ordered Hf0.25Zr0.75P (P3m1), neutral phosphorus interstitial (P(i)), relative to the pure elements, supercell of 32 atoms; r2SCAN-L (remark: doubtful: it includes the strain energy of another functional's geometry); formation energy 3.36 eV
Sc4Pd2AgIn (R-3m), neutral Pd vacancy, 32-atom cell, from the pure elements; r²SCAN; formation energy 2.59 eV
Ga4N3As (Pm), neutral antisite gallium on the arsenic sublattice (Ga(As)), relative to the pure elements, supercell of 32 atoms; r²SCAN; formation energy 0.81 eV
RaThN2 (P63/mmc), neutral argon at an interstitial site (Ar(i)), relative to the pure elements, supercell of 32 atoms; r²SCAN; formation energy 5.93 eV
Y3Fe4Ga4 (I-42m), neutral yttrium vacancy (V(Y)), relative to the pure elements, supercell of 33 atoms; SCAN+rVV10 (remark: doubtful: it includes the strain energy of another functional's geometry); formation energy 2.57 eV
Fr2PtTe2 (Immm), neutral francium interstitial (Fr(i)), relative to the pure elements, supercell of 35 atoms; HSE06 (remark: doubtful: it includes the strain energy of another functional's geometry); formation energy 2.20 eV
Zr3Ru2Si4 (C2/m), neutral Si vacancy (9-fold site), 27-atom cell, from the pure elements; PET-OMAD-S (machine-learned potential); formation energy 3.52 eV
SrZnSbF (P4/nmm), neutral oxygen at an interstitial site (O(i)), relative to the pure elements, supercell of 32 atoms; HSE06 (remark: doubtful: it includes the strain energy of another functional's geometry); formation energy -1.52 eV
Ti3Cu4Si2 (P-62m), neutral antisite titanium on the copper sublattice (Ti(Cu)) (9-fold site), relative to the pure elements, supercell of 27 atoms; vdW-DF-cx (remark: doubtful: it includes the strain energy of another functional's geometry); formation energy 1.51 eV
HfTa5C6 (C2/m), neutral C interstitial, 36-atom cell, from the pure elements; SG4 (remark: doubtful: it includes the strain energy of another functional's geometry); formation energy 4.80 eV
In3GaP3As (P3m1), neutral As vacancy, 32-atom cell, from the pure elements; PET-OMat-S (machine-learned potential); formation energy 1.81 eV
Hf8C3N2 (C2/m), neutral Hf vacancy (next to 3 C and 1 N), 26-atom cell, from the pure elements; optB88-vdW (remark: doubtful: it includes the strain energy of another functional's geometry); formation energy 4.95 eV
CdZnSe2 (Pmn21), neutral Cd vacancy, 32-atom cell, from the pure elements; LDA (remark: doubtful: it includes the strain energy of another functional's geometry); formation energy 3.37 eV
RbBeCl3 (C2/m), neutral hydrogen at an interstitial site (H(i)), relative to the pure elements, supercell of 30 atoms; r²SCAN; formation energy 2.46 eV
Au3Cu13 (Amm2), neutral gold vacancy (V(Au)) (next to 1 Au and 11 Cu), 32-atom simulation cell, Au-rich chemical potentials; HSE06 (remark: doubtful: it includes the strain energy of another functional's geometry); formation energy 1.23 eV
La6CoZn2 (P-62m), neutral cobalt interstitial (Co(i)), relative to the pure elements, supercell of 27 atoms; LDA (remark: doubtful: it includes the strain energy of another functional's geometry); formation energy 0.38 eV